Simulation summary

crystal  case  functional  remark  result
amorphous HfO2 surface with an OH density of 6.7 nm⁻²  reaction O-H* + HfCp(NMe2)3 → O-Hf(C5H5)(NMe2)2* + HNMe2 (HfCp(NMe2)3 = (cyclopentadienyl)tris(dimethylamido)hafnium) at a full inhibitor layer of hexafluoroacetylacetone (enol) (bound by Hhfac + OH* → C5HO2F6* + H2O; 2.5 per nm²), 1.19 nm² supercell  HSE06-D3(BJ)//r2SCAN+rVV10  not checked against measurements; from a constrained structure, not a true saddle; one patch of a glass that a learned potential made  ΔE‡ relative to the separated reactants 4.38 eV; Ea from the adsorbed state 5.00 eV; inhibitor-induced shift in transition-state energy (inhibited minus uninhibited surface, each at its best site) 6.13 eV
W (110), bare  reaction Ru(PhEt)(Et-chd) → Ru(PhEt)* + Et-chd* (Ru(PhEt)(Et-chd) = (1-ethyl-1,4-cyclohexadiene)(ethylbenzene)ruthenium), 1.13 nm² supercell  optB88-vdW//r2SCAN+rVV10  r2SCAN+rVV10 missed its lab check on barriers; from a constrained structure, not a true saddle  ΔE‡ relative to the separated reactants -3.97 eV
amorphous Al2O3 surface with an OH density of 7.2 nm⁻²  reaction O-H* + MoCl5 → O-MoCl4* + HCl at a full inhibitor layer of benzotriazole (bound by benzotriazole + OH* → C6H4N3* + H2O; 3.6 per nm²), 1.11 nm² supercell  rev-vdW-DF2//r2SCAN+rVV10  not checked against measurements; a structure isn't fully relaxed; from a constrained structure, not a true saddle; one patch of a glass that a learned potential made; the slab has a lower form  ΔE‡ relative to the separated reactants 3.33 eV; Ea from the adsorbed state 3.86 eV; inhibitor-induced shift in transition-state energy (inhibited minus uninhibited surface, each at its best site) 4.35 eV
bare Cu(111)  reaction AlMe2(OiPr) → AlMe(OiPr)* + Me* (AlMe2(OiPr) = isopropoxodimethylaluminium) at a full inhibitor layer of butanethiol (bound by BuSH → C4H9S* + ½ H2; 6.1 per nm²), less one molecule per cell,, 1.48 nm² cell  r2SCAN+rVV10  not checked against measurements  ΔE‡ relative to the separated reactants 0.39 eV; Ea from the adsorbed state 1.29 eV; inhibitor-induced shift in transition-state energy (inhibited minus uninhibited surface, each at its best site) 1.63 eV; E(adsorbed products) − E(separated reactants) -0.35 eV
non-crystalline Si3N4 with 4.3 surface NH2 and 4.3 surface NH per square nanometer  reaction [C7H5O2]* + MoO2Cl2 → Cl* + [C7H5O2]MoO2Cl at a full inhibitor layer of benzoic acid (bound by PhCOOH + NH2* → C7H5O2* + NH3; 4.3 per nm²), less one molecule per cell,, 1.16 nm² supercell  optB88-vdW//r2SCAN+rVV10  not checked against measurements; from a constrained structure, not a true saddle; its edge-sharing tetrahedra may be unusually reactive; one patch of a glass that a learned potential made; the slab has a lower form; the true top may be higher  ΔE‡ relative to the separated reactants 0.77 eV; Ea from the adsorbed state 1.54 eV
amorphous SiO2 surface with an OH density of 4.1 nm⁻²  reaction Mo(CO)6 → Mo(CO)5* + CO at a full inhibitor layer of 1,3-dimethylimidazol-2-ylidene (bound by IMe + H* → C5H9N2*; 0.7 per nm²), 1.45 nm² supercell  HSE06-D3(BJ)//r2SCAN+rVV10  not checked against measurements; an unconfirmed saddle; one patch of a glass that a learned potential made; the slab has a lower form  ΔE‡ relative to the separated reactants 0.51 eV; Ea from the adsorbed state 1.17 eV; inhibitor-induced shift in transition-state energy (inhibited minus uninhibited surface, each at its best site) 0.26 eV
bare Ru(0001)  reaction AlCl3 → AlCl2* + Cl* at a full inhibitor layer of aniline (bound by aniline → C6H6N* + ½ H2; 1.9 per nm²), 1.57 nm² cell  rev-vdW-DF2//r2SCAN+rVV10  not checked against measurements; an unconfirmed saddle  ΔE‡ relative to the separated reactants -2.35 eV; Ea from the adsorbed state 0.13 eV; inhibitor-induced shift in transition-state energy (inhibited minus uninhibited surface, each at its best site) -0.09 eV
TiO2 in the amorphous state  reaction Ti-O + H2O → Ti-OH + H-O of one molecule with one Ti-O bond, for one representative 1.92 Å Ti–O bond, attacked Ti coordinated by 6 O, leaving O by 3 Ti, at 97° and 155° to the breaking bond  r2SCAN+rVV10  barely checked against measurements; a learned potential made the glass; other bonds change too; probably about 0.2 eV too low, to judge by coupled cluster on molecules; the search is unsure in glasses with a metal; the attacked bond doesn't fully break; a higher saddle may lie on the way  relative TS energy ΔETS (w.r.t. the gas-phase reactant and guest-free glass) 0.93 eV; E_act with respect to the molecule's most favorable state next to the bond 0.61 eV
pristine (100) surface of TiN  reaction MoF6 → MoF5* + F* at a full inhibitor layer of acetic acid (bound by AcOH → C2H3O2* + ½ H2; 5.6 per nm²), 1.78 nm² supercell  rev-vdW-DF2//r2SCAN+rVV10  not checked against measurements; from a constrained structure, not a true saddle; the inhibitors move aside, over an unknown barrier; the top may be a constrained point on the way into the layer  ΔE‡ relative to the separated reactants 0.23 eV; inhibitor-induced shift in transition-state energy (inhibited minus uninhibited surface, each at its best site) 3.85 eV
hydroxylated monoclinic ZrO2(-111), with 4.5 bridging OH per nm²  reaction BuPO3H2 → O2P(OH)Bu* + H* (by O-H scission; BuPO3H2 = butylphosphonic acid), 1.33 nm² cell  r2SCAN+rVV10  this method missed its lab check on barriers; a lower path may exist  ΔE‡ relative to the separated reactants -2.47 eV
Co (0001), bare  reaction MoO2Cl2 → MoO2Cl* + Cl* at a full inhibitor layer of (dimethylamino)trimethylsilane (bound by SiMe3(NMe2) → SiC5H14N* + ½ H2; 2.0 per nm²), 1.47 nm² supercell  rev-vdW-DF2//r2SCAN+rVV10  not checked against measurements; from a constrained structure, not a true saddle  ΔE‡ relative to the separated reactants -2.35 eV; Ea from the adsorbed state 0.02 eV
bare TiSi2 (C54) (001)  reaction MoCl5 → MoCl4* + Cl* at a full inhibitor layer of pyridine (bound by pyridine → C5H4N* + H*; 3.8 per nm²), less one molecule per cell,, 1.57 nm² supercell  optB88-vdW//r2SCAN+rVV10  not checked against measurements; the inhibitors move aside, over an unknown barrier; the slab has a lower form  ΔE‡ relative to the separated reactants -3.87 eV; Ea from the adsorbed state 0.25 eV; inhibitor-induced shift in transition-state energy (inhibited minus uninhibited surface, each at its best site) 2.93 eV
amorphous Ta2O5 surface with an OH density of 4.7 nm⁻²  reaction O-H* + HfCpCl3 → O-HfCl3* + CpH (HfCpCl3 = trichloro(cyclopentadienyl)hafnium), 1.27 nm² supercell  r2SCAN+rVV10  this method missed its lab check on barriers; one patch of a glass that a learned potential made; other bonds change too; the slab has a lower form  ΔE‡ relative to the separated reactants -0.69 eV
bare Mo(110)  reaction Hf(NMe2)4 → Hf(NMe2)3* + NMe2* (Hf(NMe2)4 = tetrakis(dimethylamido)hafnium) at a full inhibitor layer of butanethiol (bound by BuSH → C4H9S* + ½ H2; 5.9 per nm²), less one molecule per cell,, 1.54 nm² cell  rev-vdW-DF2//r2SCAN+rVV10  not checked against measurements; a surface atom is drawn up, over an unknown barrier; from a constrained structure, not a true saddle  ΔE‡ relative to the separated reactants 5.92 eV; Ea from the adsorbed state 6.43 eV; inhibitor-induced shift in transition-state energy (inhibited minus uninhibited surface, each at its best site) 8.66 eV
hydrogenated amorphous silicon, with 10% H (modelled as H12Si108)  reaction Si-H + H2 → Si-H + H2 of one molecule with one Si-H bond, at one 1.5 Å bond picked for a low transition state, with the attacked Si bonded to 1 H and 3 Si, and the leaving H to 1 Si  r2SCAN+rVV10  barely checked against measurements; a learned potential made the glass; other bonds change too; some cells of the glass have a lower form; probably about 0.2 eV too low, to judge by coupled cluster on molecules; the highest of 2 saddles; a higher saddle may lie on the way  relative TS energy ΔETS (w.r.t. the gas-phase reactant and guest-free glass) 1.98 eV